Computed values

Calculations on NiRu2Al3 (P4/mmm) with DFT (r2SCAN) yield a zz component of the Ni electric-field-gradient tensor in its principal axis system of -3.74 ×10²¹ V/m², an asymmetry parameter of the electric field gradient at Ni of 0.00, an absolute value of eQV_zz/h at the nickel nucleus of 14.6 MHz, a frequency of the uppermost Ni NQR line of 7.32 MHz, a zz component of the Ru electric-field-gradient tensor in its principal axis system of 1.01 ×10²¹ V/m² and an asymmetry parameter of the electric field gradient at Ru of 0.00.
With DFT (r2SCAN), we obtain for Ti4FeCo (P4/mmm) a zz component of the Fe electric-field-gradient tensor in its principal axis system of 0.50 ×10²¹ V/m², an asymmetry parameter of the electric field gradient at Fe of 0.00, a zz component of the Co electric-field-gradient tensor in its principal axis system of -1.49 ×10²¹ V/m², an asymmetry parameter of the electric field gradient at Co of 0.00, an absolute value of eQV_zz/h at the cobalt nucleus of 15.1 MHz and a frequency of the uppermost Co NQR line of 3.24 MHz.
With DFT (r2SCAN), we obtain for La2CuAg3Sn4 (P-4m2) a zz component of the La electric-field-gradient tensor in its principal axis system of 5.07 ×10²¹ V/m², an asymmetry parameter of the electric field gradient at La of 0.03, an absolute value of eQV_zz/h at the lanthanum nucleus of 25.3 MHz, a frequency of the uppermost La NQR line of 5.41 MHz, a zz component of the Cu electric-field-gradient tensor in its principal axis system of -1.15 ×10²¹ V/m² and an asymmetry parameter of the electric field gradient at Cu of 0.00.
Calculations on KYb2F7 (Cmmm) with DFT (r2SCAN) yield a zz component of the K electric-field-gradient tensor in its principal axis system of -1.79 ×10²¹ V/m², an asymmetry parameter of the electric field gradient at K of 0.50, an absolute value of eQV_zz/h at the potassium nucleus of 2.61 MHz and a frequency of the uppermost K NQR line of 1.36 MHz.